According to N12, tetragonal calcium zinc copper germanide (Ca2Zn11CuGe4) (I4/mmm) (remark: doubtful: it includes the strain energy of another functional's geometry) has a ΔH_mix relative to CaCu6Ge2 (P4/mmm) and CaZn6Ge2 (P4/mmm) of -15.68 meV atom⁻¹.